According to MACE-MPA-0 (machine-learned potential), perovskite magnesium metagermanate has an E_f of -2.18 eV per atom. As measured, MgGeO3 (phase not stated) has a formation enthalpy of -2.5046 eV/atom (298 K). At the PET-MAD-S 1.6 (machine-learned potential) level, Sr6Mg3ZnCu2 (space group Cmmm) shows an E_f of -0.02 eV per atom. At the DFT (PBEsol) level, ScBa₂TaO₆ (space group Amm2) shows an E_f of -3.24 eV per atom. According to DFT (PBEsol), In₂Al₃N₅ (space group I4̄m2) has an E_f of -0.81 eV per atom.